First-principles data

When gaseous Y(OAc)3 (name: tris(acetato)yttrium) is calculated with ωB97X-D3(BJ), the stockholder (Hirshfeld) charge on Y is 0.82 e and the Hirshfeld charge on each acetato ligand is -0.27 e. We ran ωB97X-D3(BJ) on gaseous Y(OEt)3⁻ (doublet, anion of: triethoxoyttrium) and found that its stockholder (Hirshfeld) charge on Y is 0.27 e, its Hirshfeld charge of each OEt ligand is -0.43 e, its Hirshfeld spin population ρ_spin(Y) is 0.92 and its Hirshfeld spin population on each ethoxo ligand is 0.03.